Computed values

## PbTe3 (No. 229)
r2SCAN+rVV10 results
interband ε2 at 3 eV: 8.3
interband ε2 at 5 eV: 1.5